First-principles data

Calculations on CuGaSiSe4 (I-4) with DFT (r2SCAN) yield an effective mass of conduction electrons within the a–b plane of 0.19 m_e and an electron effective mass me* along the c direction of 0.48 m_e.
With DFT (r2SCAN), we obtain for RuNaCs2OF5 (I4mm, no. 107) an effective mass of conduction electrons within the a–b plane of 40 m_e and an electron effective mass me* along the c direction of 22 m_e.
Calculations on C5H5AuClNO (P-1) with r2SCAN+rVV10 yield an electron m* at 5° relative to the c axis of 1.7 m_e, an electron mass 10° off the [1−10] direction of 9.5 m_e and an electron mass 26° off the [110] direction of 48 m_e.
With r2SCAN+rVV10, we obtain for HoDyTl2Se4 (P2/m, no. 10) an electron mass parallel to the b-axis of 0.60 m_e, an electron effective mass along a direction 3° from [100] of 0.65 m_e and an electron effective mass at 3° from c* of 1.8 m_e.
With r2SCAN+rVV10, we obtain for C20H20Cl2CoN4O10 (P-1, no. 2) a me* along [111] of 0.81 m_e.
Calculations on VB2O4 (C2/c, no. 15) with r2SCAN+U yield an electron mass parallel to the b-axis of 2.5 m_e, an effective electron mass along a* of 6.4 m_e and an electron effective mass me* along the c direction of 21 m_e.
With r2SCAN+U, we obtain for CrCdTlF6 (Imma, no. 74) a me*[100] of 0.78 m_e.
Calculations on C9H21AuBr5P (Cc) with r2SCAN+rVV10 yield an electron m* at 2° relative to the c axis of 2.2 m_e.
With DFT (r2SCAN), we obtain for Co3(N2H4)2(N3)6 (P21/c) an electron mass parallel to the b-axis of 6.6 m_e, an electron m* at 9° relative to the c axis of 9.2 m_e and a mn* at 9° to the bc-plane normal of 49 m_e.
With r2SCAN+rVV10, we obtain for Zn2MgCl6 (Ibam, no. 72) a me*[100] of 0.44 m_e, an electron effective mass me* along the c direction of 0.46 m_e and an electron mass parallel to the b-axis of 0.50 m_e.
With r2SCAN+rVV10, we obtain for TiRb2I2Cl4 (I4/mmm, no. 139) an effective mass of conduction electrons within the a–b plane of 4.4 m_e and an electron effective mass me* along the c direction of 1.8 m_e.
Calculations on FeNiSe4 (P21/c, no. 14) with DFT (r2SCAN) yield an electron mass 19° off the [10−1] direction of 0.45 m_e, an electron mass 20° off the [101] direction of 0.57 m_e and an electron mass parallel to the b-axis of 0.58 m_e.